Within transition-state theory on HSE06-D3(BJ)//r²SCAN+rVV10, bis(ethylcyclopentadienyl)ruthenium adsorbed on a full inhibitor layer of pivalic acid (bound by tBuCOOH + OH* → C5H9O2* + H2O; 2.8 per nm²) on amorphous SiO2 with 4.1 OH per 100 Å² of surface (1.45 nm² cell) (remark: not checked against measurements; one patch of a glass that a learned potential made; the slab has a lower form; with estimated vibrations) is found to have a 150 °C rate constant for desorption as the intact molecule, as log10(k/s⁻¹) of 11.8. a shorted capacitor of polar (Pca21) Hf0.5Zr0.5O2 (111) between Ru(0001) electrodes (6 cation planes thick, ordered alloy, hcp Ru strained to fit the film, abrupt single-domain model, polarization counted from cubic fluorite, with 1/2 O added and 1/2 H added for each outermost cation at its top interface) was studied in r²SCAN+rVV10 (remark: not checked against measurements; such voltages were far off in lab checks, mostly with the wrong sign), where its built-in bias from the top-minus-bottom electron barrier difference at zero electric displacement equals 0.40 V. Within CCSD(T)//ωB97X-D3(BJ), e + Mo(CO) → CO+ + Mo- + e (ion-pair production, gas phase) (remark: not checked against measurements) is found to have a 0 K thermochemical limit for the reaction of 13.60 eV. Within harmonic transition-state theory on r²SCAN+rVV10//rev-vdW-DF2, decomposition of adsorbed Al(CH3)F2 to adsorbed AlF2 and adsorbed CH3 on the Rh(211) surface (remark: the same calculation in rev-vdW-DF2 missed its lab check on barriers; the slab's lower magnetic state isn't used) is found to have a log10 of the rate constant of the forward reaction in s⁻¹ at 200 °C of 12.4, a log10 of the rate constant of the forward reaction in s⁻¹ at 300 °C of 12.4, a log10 of the rate constant of the forward reaction in s⁻¹ at 400 °C of 12.4, a log10 of the reverse rate coefficient in s⁻¹ per surface site at 300 °C, for unit coverages of the reacting species of 6.8 and a log10 of the reaction probability per gas-surface collision at 300 °C of 0.0. amorphous indium zinc oxide (In:Zn = 1:3 in atomic ratio) with interstitial hydrogen (mean over sites) was studied in HSE06 (relaxed in HSE06) (remark: a learned potential made the glass; not checked against measurements; in r2SCAN it would probably ionise first at some sites; a larger cell would probably lower r2SCAN's barrier at some sites), where its lowest barrier for a single H hop between metal atoms, charge state -1 equals 0.69 eV. Within rev-vdW-DF2, Mo(acac)2 on Mo(321) (acac: acetylacetonate) is found to have a shortest bond between an Mo atom of the adsorbate and an Mo atom of the surface of 2.60 Å, a shortest adsorbate-to-substrate C–Mo bond distance of 2.32 Å, a shortest adsorbate-to-substrate H–Mo bond distance of 2.12 Å, a shortest adsorbate-to-substrate O–Mo bond distance of 2.07 Å, an intra-adsorbate C–H bond length of 1.15 Å and a largest C-C bond length inside the adsorbate of 1.53 Å. Within ωB97M-V//ωB97X-D3(BJ), the gas-phase DI channel e⁻ + RuClBr2 → 2e⁻ + RuBr2⁺ + Cl (remark: not checked against measurements; a ground state's spin is unsure) is found to have a 0 K thermochemical limit for the reaction of 11.80 eV. SiH2N(C(CH3)(NCH3))(CH3)* → Me-amd* + SiH2* on the Cu(111) surface (Me-amd: N,N'-dimethylacetamidinate) was studied in rev-vdW-DF2, where its N–Si distance in the transition state, breaking bond equals 2.75 Å, its absolute value of the transition-state imaginary frequency, frozen slab equals 132 cm⁻¹, its net charge on the adsorbate at the saddle point (Bader partitioning) equals -0.30 e and its zero-point energy contribution to the forward activation barrier equals -0.06 eV.